Computed values

YPd₄Sb₂ (space group P4₂/mnm, tetragonal) | SevenNet-0 (machine-learned potential) | shear modulus (Hill average) 25.12 GPa | Young's modulus (Hill average) 70.47 GPa | elastic constant C11 130.8 GPa | elastic constant C12 108.2 GPa | elastic constant C13 109.7 GPa | elastic constant C33 183.6 GPa
Hf₂Ni₂AlAs (space group I4̄2d, tetragonal) | PET-OMat-S (machine-learned potential) | shear modulus (Hill average) 82.76 GPa | Young's modulus (Hill average) 207.4 GPa | elastic constant C11 257.7 GPa | elastic constant C12 82.72 GPa | elastic constant C13 81.55 GPa | elastic constant C33 252.4 GPa